Simulation summary

According to PBEsol on r2SCAN geometries, Cr replacing Hf at the I_2 fault, (0001) plane, in Hf in P63/mmc (remark: not checked against measurements) has a segregation energy at the site closest to the fault plane (negative = bound) of -0.018 eV and a segregation energy at the lowest-energy site near the fault (negative = bound) of -0.112 eV.

At the rev-vdW-DF2 level, Pd incorporated at one Si lattice site in the surface plane of CoSi(100) with mixed Co–Si termination (remark: this method missed its lab check on pure metals) shows an E_seg (vs. equivalent site 4.4 Å deep, negative when this site is preferred) of -0.63 eV.

At the PBEsol on r2SCAN geometries level, boron on an indium site at an I1-type (0001) stacking fault in InN in P63mc (charge 0) (remark: not checked against measurements; a lower structure may be missing) shows a segregation energy at the site closest to the fault plane (negative = bound) of -0.156 eV and a segregation energy on the site near the fault that is lowest in r2SCAN but not in this method, negative if bound of -0.008 eV.

At the r2SCAN+rVV10 on rescaled rev-vdW-DF2 geometries level, substitutional Ge at the Si site 0.4 Å below the Sc-terminated ScSi(010) surface (axes c < a < b) (remark: the same calculation in rev-vdW-DF2 missed its lab check on pure metals; run without spin, though it may be magnetic; reference state: run without spin, though it may be magnetic) shows an E_seg (vs. equivalent site 5.4 Å deep, negative when this site is preferred) of -0.11 eV.

At the PBEsol on rescaled r2SCAN geometries (VASP) level, aluminum on a gold site at a coherent twin boundary (CTB) on (111) in Au in Fm-3m (remark: not checked against measurements) shows a segregation energy at the site closest to the fault plane (negative = bound) of -0.025 eV.

According to BEEF-vdW on rescaled rev-vdW-DF2 geometries, substitutional Ta replacing one N atom at a depth of 0.8 Å beneath the N-terminated ε-TaN(10-11) surface (Ta relaxes off the site) (remark: the same calculation in rev-vdW-DF2 missed its lab check on pure metals; reference state: metastable, as a structure with a displaced host atom lies over 1 eV lower) has an E_seg (vs. equivalent site 4.8 Å deep, negative when this site is preferred) of -6.99 eV.

According to PBEsol on rescaled r2SCAN geometries (VASP), interstitial carbon at a coherent (111) twin boundary in Ag in Fm-3m (remark: not checked against measurements) has a segregation energy at the lowest-energy site in the fault (negative = bound) of -0.105 eV.

According to PBEsol on r2SCAN geometries, chromium on a platinum site at a coherent twin boundary (CTB) on (111) in Pt in Fm-3m (remark: not checked against measurements) has a segregation energy at the site closest to the fault plane (negative = bound) of 0.040 eV and a segregation energy at the lowest-energy site near the fault (negative = bound) of -0.026 eV.

At the PBEsol on r2SCAN geometries level, phosphorus on a rhodium site at a coherent twin boundary (CTB) on (111) in Rh in Fm-3m (remark: not checked against measurements) shows a segregation energy on the site near the fault that is lowest in r2SCAN but not in this method, negative if bound of -0.060 eV.